{"formula": "LiIrTe2", "sg": "R-3m", "xc": "DFT-HSE06", "bulk modulus B0 [GPa]": 48}